| crystal | system | functional | remark | highest filled level relative to the polar Pca21 film's (aligned at the anions) [eV] | lowest empty level relative to the polar Pca21 film's (aligned at the anions) [eV] |
|---|---|---|---|---|---|
| polar orthorhombic (Pca21) HfO2 with Gd on 6.25% of the cation sites and compensating vacancies on 1.56% of the O sites | clamped to the polar phase's (111) plane at +3% biaxial strain, in its own lowest orientation, one quasi-random Hf30Gd2O63 cell | HSE06 on r2SCAN+rVV10 geometries | not checked against measurements; 4f levels left out | 0.00 | 0.00 |
| antipolar orthorhombic (Pbca) Hf$_{0.5}$Zr$_{0.5}$O$_2$ doped with 6.25 cat.% Sn | clamped to the polar phase's (001) plane at -2% biaxial strain, in its own lowest orientation, one quasi-random Hf15Zr15Sn2O64 cell | HSE06 on r2SCAN+rVV10 geometries | not checked against measurements | -0.12 | -0.21 |
| antipolar ZrO$_2$, orthorhombic, SG 61 (Pbca) | clamped to the polar phase's (101) plane at -2% biaxial strain, in its own lowest orientation | HSE06 on r2SCAN+rVV10 geometries | not checked against measurements | -0.09 | -0.10 |
| charge-compensated Y-doped tetragonal HfO$_2$ (P42/nmc) with Y on 6.25% of cation sites and vacancies on 1.56% of O sites | clamped to the polar phase's (001) plane at 0% biaxial strain, in its own lowest orientation, one quasi-random Hf30Y2O63 cell | HSE06 on r2SCAN+rVV10 geometries | not checked against measurements; the tetragonal cell is distorted, and is tetragonal only on average | -0.03 | 1.11 |
| monoclinic Hf$_{0.5}$Zr$_{0.5}$O$_2$, space group P21/c, doped with erbium (6.25% of cation sites) and containing 1.56% compensating oxygen vacancies | clamped to the polar phase's (111) plane at 0% biaxial strain, in its own lowest orientation, one quasi-random Hf15Zr15Er2O63 cell | HSE06 on r2SCAN+rVV10 geometries | not checked against measurements; the monoclinic phase is strongly distorted; 4f levels left out | -0.08 | 0.43 |